DFT results

r2SCAN+U predicts that Cu3BiFr2F11 (Cm) has an energy gain ΔE of the spin-spiral (SS) state vs. the lowest collinear state of 0.0 meV per magnetic atom, a deviation from collinearity of the nearest mutually rotated spins in the spin spiral of 0.00 degrees and a spin rotation per unit length along the spiral propagation direction of 0 ° per nm.